TlSe-type KInS2 in I4/mcm by DFT-r2SCAN → root mean square atomic displacement (K, ∥ c, 298 K) 0.137 Å, rms thermal displacement of K atoms normal to the c axis at 298 K 0.154 Å, root mean square atomic displacement (In, ∥ c, 298 K) 0.094 Å, rms thermal displacement of In atoms normal to the c axis at 298 K 0.126 Å, root mean square atomic displacement (S, ∥ c, 298 K) 0.111 Å, rms thermal displacement of S atoms normal to the c axis at 298 K 0.122 Å
IrTe2 in P-3m1 by r²SCAN+rVV10 → formation energy -0.30 eV per atom
V2ScO6 in Cm by r²SCAN+U and HSE06 → frequency of the strongest IR mode 488 cm⁻¹, integrated intensity of the strongest infrared absorption band 3546 km/mol, ΣI_IR 14076 km/mol, maximum polar-mode LO frequency ω_LO 974 cm⁻¹
Hf4C3 in R-3m by DFT-r2SCAN → volume 14.2 Å^3/atom
WNd2O6 in P2_12_12_1, at T = 600 K by DFT-r2SCAN → median free path of the heat carriers 25 nm, median group velocity v_g of the heat carriers 2.4 km s⁻¹, median heat-carrier lifetime 7.7 ps
YInSe2 in R3m by r²SCAN+rVV10 → mean vibrational wavenumber of the Y sublattice 141 cm⁻¹, mean vibrational wavenumber of the In sublattice 46 cm⁻¹, mean vibrational wavenumber of the Se sublattice 124 cm⁻¹
Ba2InSbO in P21/m, at 300 K by r²SCAN+rVV10 → 50% thermal conductivity accumulation frequency at 100 nm grain size 44 cm⁻¹, 90% thermal conductivity accumulation frequency at 100 nm grain size 108 cm⁻¹
TiPtO4 in I4_1md, hole transport by r²SCAN+SOC (remark: The undoped crystal's own electrons and holes change the coefficient by 10 μV/K or more up to 10¹⁹ per cm³ at 900 K, and the second set's often at heavier doping and lower temperature too. Those values hang on the gap, and on giving electrons and holes the same relaxation time. r2SCAN usually makes a gap too narrow. HSE06 gives these bands a gap of 2.34 eV) → Seebeck coefficient S at T = 300 K and doping concentration 1e+18 cm⁻³ 636 μV K⁻¹, Seebeck coefficient S at T = 300 K and doping concentration 1e+19 cm⁻³ 438 μV K⁻¹, Seebeck coefficient S at T = 300 K and doping concentration 1e+20 cm⁻³ 244 μV K⁻¹, Seebeck coefficient S at T = 300 K and doping concentration 1e+21 cm⁻³ 85 μV K⁻¹